According to the RPA on a second structure type (on r2SCAN's orbitals), AcN (P63mc) has a relative energy of the rocksalt phase in the random-phase approximation of -25 meV/atom.
According to the RPA on a second structure type (on r2SCAN's orbitals), hexagonal GaP has a relative energy of the rocksalt phase in the random-phase approximation of 485 meV/atom.
According to the RPA on a second structure type (on r2SCAN's orbitals), wurtzite BrLi has a relative energy of the rocksalt phase in the random-phase approximation of 3 meV/atom.